Computed values

Calculations on HgMgO2 (space group R-3m) with r2SCAN meta-GGA yield a B_0 of 107 GPa.